orthorhombic HfAg2BaSe4 [I222] by r²SCAN -> v_t (polycrystal) 1.336 km s⁻¹, Debye temperature (elastic) 146.5 K
rhombohedral MoVO2 [R-3m] by GGA-PBEsol -> unit-cell parameter a 2.695 Å, length of lattice vector c 19.75 Å, crystal density 7.174 g/cc, average nearest-neighbor distance ⟨d_NN⟩ 2.005 Å
tetragonal Eu2Cs2AsSb [P4mm] by r²SCAN -> bulk modulus B 17 GPa
trigonal Bi2ThLi2 [P-3m1], at 2 GPa by TM -> calculated E_g^dir 0.785 eV